Calculated properties

Compound, Method, Remark, "ΔG of adsorption at 200 °C and a pressure of 10 Pa, harmonic adsorbate model [eV]", "ΔG of adsorption at 300 °C and a pressure of 10 Pa, harmonic adsorbate model [eV]", "ΔG of adsorption at 400 °C and a pressure of 10 Pa, harmonic adsorbate model [eV]"
AlBr₃/Mo(111), r2SCAN+rVV10//rev-vdW-DF2, "the same calculation in rev-vdW-DF2 missed its lab check on binding energies; some starts fell apart, so it may be short-lived", -3.31, -3.05, -2.79
cyclo[C(CH₂CH₃)CH₂CH₂CH₂CH](ads) on Ru(0001), rev-vdW-DF2, this method missed its lab check on binding energies, -0.29, -0.01, 0.28